- Au3Ag4 [Immm], (010) surface, 4.1 Å film: r²SCAN mean distance to the nearest neighbour 2.850 Å, distance between the film's outermost nuclei 2.405 Å, shortest distance between two atoms 2.845 Å